Calculated properties

Within a study of an altermagnet's splitting in HSE06 (with r2SCAN+U's k-mesh correction), tetragonal cobalt(II) orthosilicate (Co2SiO4) (I-42d, no. 122) is found to have a mean altermagnetic splitting in HSE06 of 0.027 eV.